{"compound": "initially bare Si(100), with buckled dimers (p(2×2)), after adding 13.5 F per nm²", "system": "one impact of a neutral 25 eV Ar atom, incident along the normal, aimed at a point 0.1 Å from the highest Si atom, on a line that passes 1.30 Å from F 0.8 Å above the top and 1.50 Å from F 0.6 Å above the top, slab at 0 K", "method": "PBEsol on r²SCAN geometries", "remark": "not checked against measurements; one trajectory, not a mean", "lasting change in total energy on going from the undisturbed target and free incident particle to the relaxed target plus any departed particles at rest [eV]": 1.90}